DFT results

formula; symmetry; case; method; result; expt.
C₁₆H₂₄Br₄CuN₂; C2; -; HSE06+D3; "density 1.954 g/cm³; mean distance to the nearest neighbour 1.228 Å; lattice constant a 10.36 Å; lattice constant b 7.397 Å; lattice constant c 13.98 Å; β of the conventional cell 95.04 °"; -
NbVRu₃Si₂; R3m; -; DFT (r2SCAN); "density 8.193 g/cm³; mean distance to the nearest neighbour 2.519 Å; lattice constant a 4.158 Å; lattice constant c 20.43 Å; mean distance from the Si site to its first shell of neighbours 2.754 Å"; -
Co₂NiAl; P4/mmm; -; DFT (r2SCAN); "density 7.509 g/cm³; mean distance to the nearest neighbour 2.425 Å; lattice constant a 3.429 Å; lattice constant c 3.829 Å; mean distance from the Al site to its 12 nearest neighbours 2.521 Å"; -
Pb₃Cl₄Br₂; P-3m1; -; r2SCAN+rVV10; "density 5.731 g/cm³; mean distance to the nearest neighbour 3.004 Å; lattice constant a 4.979 Å; lattice constant c 12.46 Å; mean distance from the Pb site to its 6 nearest neighbours 3.040 Å"; -
mercuric oxide; R3m; -; DFT (r2SCAN); "density 10.23 g/cm³; mean distance to the nearest neighbour 2.231 Å; lattice constant a 3.807 Å; mean distance from the Hg site to its 4 nearest neighbours 2.278 Å"; HgO (Pnma): density 11.3 g/cm³
Rh₂Cd₃; P-3m1; -; DFT (r2SCAN); "density 9.530 g/cm³; mean distance to the nearest neighbour 2.706 Å; lattice constant a 4.480 Å; lattice constant c 5.444 Å; mean distance from the Cd site to its first shell of neighbours 2.916 Å"; -
Pb3Cu2Zn2P4; P-3m1; -; DFT (r2SCAN); "density 7.530 g/cm³; mean distance to the nearest neighbour 2.565 Å; lattice constant a 4.011 Å; lattice constant c 15.88 Å; mean distance from the Cu site to its 3 nearest neighbours 2.317 Å"; -
C₂₀Br₁₄N₄; P-1; at 3 GPa; r2SCAN+D3(BJ); "density 3.728 g/cm³; mean distance to the nearest neighbour 1.550 Å; mean distance from the Br site to its first shell of neighbours 1.860 Å"; -
LuS2; P21/c; -; DFT (PBEsol); "density 7.227 g/cm³; mean distance to the nearest neighbour 2.522 Å; lattice constant a 7.682 Å; lattice constant b 3.760 Å; lattice constant c 7.607 Å; β of the conventional cell 90.03 °"; -
InAlSbAs; P3m1; -; DFT (r2SCAN); "density 4.864 g/cm³; mean distance to the nearest neighbour 2.564 Å; lattice constant a 4.331 Å; lattice constant c 7.113 Å; mean distance from the Sb site to its 4 nearest neighbours 2.705 Å"; -
ZrWS₄; P2/m; -; r2SCAN+D3(BJ); "density 5.644 g/cm³; mean distance to the nearest neighbour 2.453 Å; lattice constant a 5.850 Å; lattice constant b 3.413 Å; lattice constant c 5.943 Å; β of the conventional cell 90.27 °"; -
Hg₃BeS₄; R3m; -; DFT (r2SCAN); "density 6.676 g/cm³; mean distance to the nearest neighbour 2.359 Å; lattice constant a 3.971 Å; lattice constant c 40.39 Å; mean distance from the S site to its first shell of neighbours 2.457 Å"; -